{"compound": "thermal-mode ALD of CoSi2, step 1 Co2(CO)8, step 2 Si3H8, on the Si-terminated CoSi2(111) growth surface", "system": "doses: 10 Pa for 2 s then 100 Pa for 10 s, with 5 s purges", "method": "a mean-field microkinetic model on RPBE//rev-vdW-DF2 (worse than guessing on published processes)", "remark": "this model missed its lab check; growth from the precursor alone may be false; the model has no sink for the precursor's carbon, so any that stays limits growth; self-limited growth, off the film's composition", "net per-cycle Co growth at 300 °C [atoms/nm²]": 0.32, "net per-cycle Si growth at 300 °C [atoms/nm²]": 0.32}